Computed values

Calculations on the Ca$_5$Ti$_4$O$_{13}$ member of the Ruddlesden-Popper homologous series (unstressed) with DFT-PBEsol (remark: not checked against measurements) yield an energy relative to 4 perovskite CaTiO$_3$ + 1 rock-salt CaO of 82.0 meV per formula unit.